First-principles data

Q: What does PBEsol give for a tin-for-gallium substitution (site 4 of 7) in Ga7AlP2Sb6 (space group Cm) (sublattice concentration 1/21)?
A: The substitution energy E_sub is 0.67 eV.